BN in F-43m, recoiling B atom, bonded to 4 N, 184-atom cell at 0 K, kicked along [-1 1 0.2], 43° from pointing at a bonded neighbour, on a line that passes 0.3 Å from the B atom 2.5 Å ahead, one trajectory after a recoil of 117 eV
functional: HSE06 on r2SCAN geometries
remark: not checked against measurements
total formation energy of the relaxed residual defects: 30.10 eV

disilicon dinitride oxide, PKA on the O sublattice, sinoite structure, axes c < b < a, PKA bonded to 2 Si, 200-atom supercell, 0 K, recoil about 3° off [010] and 74° from the nearest bond direction, impact parameter 1.6 Å to the Si atom 0.4 Å ahead, single trajectory at 18.8 eV PKA energy
functional: HSE06 on r2SCAN geometries
remark: not checked against measurements
total formation energy of the relaxed residual defects: 8.56 eV

gallium(III) nitride in P6$_3$mc, #186, PKA on the N sublattice, wurtzite (B4), 4-fold coordinated by Ga, 192-atom box at 0 K, initial momentum tilted about 3° from [11-20] and 38° from the bond vector toward a neighbor, with the N atom 3.2 Å ahead lying 0.2 Å off the recoil axis, one simulation with 15.7 eV transferred to the struck atom
functional: r2SCAN
remark: not checked against measurements
total formation energy of the relaxed residual defects: 7.48 eV

aluminium antimonide in F-43m, #216, PKA on the Al sublattice, 144-atom simulation box at 0 K, one trajectory at recoil energy 18.8 eV, 4 bonded Sb neighbours, knock-on along [-1 -0.72 0.65] at 11° to the direction towards one of them, Sb atom 2.6 Å forward along the recoil axis and 0.5 Å off it
functional: RPBE on r2SCAN geometries
remark: not checked against measurements; run without spin, though a magnetic state lies lower
total formation energy of the relaxed residual defects: 3.51 eV